Calculated properties

Ga₅P₂As₂Sb (space group Imm2, No. 44)
functional: HLE17
calculated band gap: 0.61 eV